First-principles data

PBEsol+DMFT predicts that Ba3FeSn2O9 [P-3m1] has a maximum dynamically screened moment of a d shell in the paramagnetic state of 3.936 μB and a largest instantaneous d-shell magnetic moment of 4.074 μB.
MVS predicts that BeCdHgSe3 [P3m1] (+1% biaxial strain in the (0001) plane, other dimensions held) has a directional harmonic mean hole mass ⟨1/mh*⟩⁻¹ of 0.375 m_0.